an As vacancy near the interface of pseudomorphic Al0.25Ga0.75As on GaAs(001), 2.1 Å into the Al0.25Ga0.75As from interface 1, at a site bonded to 1 Al + 3 Ga by TASK (remark: one site in one model; not converged with the cell's size; the same calculation in HSE06 missed its lab check) → E(+1/-1) − E_V, with E_V of GaAs 0.58 eV, E(-1/-3) − E_V, with E_V of GaAs 1.07 eV
H interstitial near the interface of pseudomorphic In0.5Ga0.5P with GaAs(001), distance from interface 1 4.2 Å into GaAs, charge +1 structure bonded to 1 As + 1 Ga, charge -1 structure bonded to 1 Ga by HISS (remark: one site in one model; its depth differs with its charge; the same calculation in HSE06 missed its lab check) → E(+1/-1) − E_V, with E_V of GaAs 1.03 eV
a Ga vacancy near the interface of Al2O3 on Ga-terminated GaAs(001), 0.1 Å into the GaAs from interface 1, the upper cation-terminated (001) face of GaAs against Al2O3, at a site bonded to 2 As + 3 O by r2SCAN meta-GGA (remark: one site in one model; one charge is only metastable; includes a wider rearrangement of the stack; the defect moves or rebonds away from this site; not converged with the cell's size; the same calculation in HSE06 missed its lab check) → E(+1/-1) − E_V, with E_V of GaAs -0.04 eV
HfO2/GaAs(110) interface with a nearby arsenic vacancy, 7.1 Å deep in GaAs, measured from interface 1 (upper (110) face of GaAs against HfO2), 4 Ga neighbours by r2SCAN meta-GGA (remark: one site in one model; the same calculation in HSE06 missed its lab check) → E(+1/-1) − E_V, with E_V of GaAs 0.42 eV